Within rev-vdW-DF2, an adsorbed Cl atom on the Si-terminated TaSi₂(101̄2) surface precovered with 7.9 CH₃O/nm² (supercell area of 1.53 nm²) (remark: the surface itself rearranges; the layer rearranges into a lower form than its reference; an adsorbed state may be short-lived; the layer has a lower arrangement that the search missed; the search may have missed a lower arrangement of the layer; may include a further rebuilding of the surface) is found to have a d_min(Cl–Si), adsorbate Cl to surface Si of 2.17 angstrom.
heavily doped GaAs (F-43m) with 3.12% substitution of Ga by Hf ([Hf] = 6.9×10²⁰ cm⁻³) (regularly spaced neutral dopants, constrained to the pristine r2SCAN cell, no SO coupling) was studied in LAK on r²SCAN geometries (remark: not checked against measurements), where its L-valley energy relative to the conduction band minimum in the undoped host equals 0.269 eV and its doping-induced change in the conduction valley offset EL − Ec equals -0.006 eV.
The Zn–Cu complex (Zn_Si–Cuᵢ) in silicon-I (net spin moment: 1 μB for charge 0, 0 μB for charge -1) was studied in DD-r²SCAN (remark: such values missed their lab check), where its Franck–Condon shift dFC in charge state 0, from the geometry of charge state -1 equals 0.08 eV, its mean number of phonons emitted (Huang–Rhys factor) on relaxing in charge state 0 from the charge -1 geometry equals 4.5, its effective phonon energy at charge 0, 0/-1 configuration coordinate equals 19 meV, its Franck–Condon shift dFC in charge state -1, from the geometry of charge state 0 equals 0.11 eV, its mean number of phonons emitted (Huang–Rhys factor) on relaxing in charge state -1 from the charge 0 geometry equals 5.0 and its effective phonon energy at charge -1, 0/-1 configuration coordinate equals 22 meV.
Within r2SCAN meta-GGA, Li migration by the interstitial mechanism in Ti2AlN [P63/mmc] (remark: not checked against measurements; a structure wasn't relaxed in its final electronic state) is found to have a migration barrier within the (001) plane of 0.53 eV, an upper bound on the migration barrier for three-dimensional diffusion of 3.95 eV and a formation energy of the highest transition state for Li migration, referenced to bulk Li of 2.48 eV.
a shorted capacitor of polar (Pca21) HfO2 (001) between Mo(110) electrodes (8 cation planes thick, bcc Mo strained to fit the film, abrupt single-domain model, polarization counted from cubic fluorite, with 1/2 N added for each outermost cation at its top interface, polarized away from the top interface) was studied in PBEsol on r²SCAN+rVV10 geometries (remark: not checked against measurements), where its through-thickness electric field in the film (positive along P, negative against it) equals 2.4 MV/cm.
The reaction Si-OH + HBr → Si-Br + H2O of one molecule with one Si-OH bond in a-SiO₂ with OH:Si = 1:6 (Si₃₆O₇₅H₆ cell) (at a representative 1.61 Å Si–O bond, with the attacked Si coordinated by 4 O, and the leaving O by 1 H and 1 Si at 121° to that bond) was studied in PBE0-D3(BJ) on r²SCAN+rVV10 geometries (remark: barely checked against measurements; the glass is a bond-switching model; probably about 0.2 eV too low, to judge by coupled cluster on molecules; the highest of 2 saddles; includes a lasting rearrangement of the glass; a higher saddle may lie on the way), where its TS energy (relative to the isolated molecule and bare glass) equals 0.95 eV.
Within r²SCAN ΔSCF on r²SCAN+rVV10 geometries, a Cl atom (bonded to Nb) of intact adsorbed NbCl5 on clean NiAl(110) (1.08 nm⁻² coverage) (remark: not checked against measurements; a charge-transfer final state, so the main line may lie higher) is found to have a ΔEB(Cl 2p3/2) + Φ(adsorbate-free surface), relative to the average over 5 Cl bonded to Nb in gaseous NbCl₅ of -3.59 eV and a final-state (screening) part of the Cl 2p3/2 shift (relative to Cl bonded to Nb in gaseous NbCl5, a mean over 5 such atoms, after adding the adsorbate-free surface's work function) of -2.16 eV.
Within r²SCAN+rVV10, atomic N adsorbed on fluorinated anatase TiO2(001), with 4.7 terminal F per nm² (adsorbate density 0.78 nm^-2) (remark: the real surface's reconstruction is left out; a bond of the surface opens) is found to have a surface preparation energy (distortion to the adsorption geometry) of 3.13 eV, an adsorbate-surface interaction energy E_int at the adsorbed geometry of -4.96 eV, a nonlocal vdW term of the adsorption energy of -0.13 eV, a ΔZPVE upon adsorption of 0.11 eV and a top harmonic vibrational wavenumber of the adsorbate of 1239 1/cm.
An O atom (bonded to 2 In and 1 Ga; 2.69 Å from the defect) at an O vacancy (charge +2; the missing O was bonded to 1 In and 2 Ga; nearest metals Ga at 2.1 Å, In at 2.3 Å, Ga at 3.1 Å, Ga at 3.5 Å and In at 3.6 Å) in indium gallium oxide (amorphous, 1 In per 5 Ga) was studied in r2SCAN meta-GGA (remark: not checked against measurements; a learned potential made the glass; without the cell's charged background, about 0.2 eV higher per unit of positive charge; with the core hole its sign may differ), where its O 1s binding energy shift without final-state effects, relative to the O average in the defect-free film equals -0.40 eV and its initial-state O 1s core-level binding energy shift relative to the same atom in the defect-free structure equals 0.49 eV.
Within LAK on r²SCAN geometries, an O atom (bonded to 1 In and 2 Ga; 2.83 Å from the defect) (the higher in coupling of 2 such) at interstitial H (charge -1; as H on metal; nearest metals Ga at 1.6 Å, Zn at 2.7 Å, Ga at 3.1 Å, Ga at 3.2 Å and Zn at 3.3 Å) in amorphous indium gallium zinc oxide with an atomic ratio of In:Ga:Zn = 1:4:1 (remark: such values missed their lab check; a learned potential made the glass; usually not the lowest form at this charge) is found to have a ¹⁷O C_Q of 4.28 MHz.
Within rev-vdW-DF2, Mn_3/ZnO(101̄0) (wurtzite, bare surface) (lowest-energy geometry found, no chemical reaction with the support) (remark: the same calculation in r2SCAN+rVV10 missed its lab check; the intact adatom is only metastable; rests on an intact structure that is metastable against reacting with the surface) is found to have an energy released per atom when isolated adatoms aggregate into the cluster (positive if exothermic) of 0.00 eV and an energy to remove one atom from the cluster as an isolated adatom of -0.34 eV.
The reaction Ge-H* + AlMe3 → Ge-AlMe2* + CH4 (ligand exchange on a hydrogen-ended surface) on Ge(111) surface with every top-layer Ge atom singly H-terminated (1.25 nm² supercell) was studied in HSE06-D3(BJ)//r²SCAN+rVV10 (remark: not checked against measurements), where its adsorption energy prior to reaction, negative for binding equals -0.60 eV, its E_rxn (separated products vs. separated reactants) equals -1.07 eV, its product-complex energy relative to the separated reactants (products adsorbed, not yet desorbed) equals -1.28 eV and its energy cost of desorbing the gaseous product from the surface equals 0.21 eV.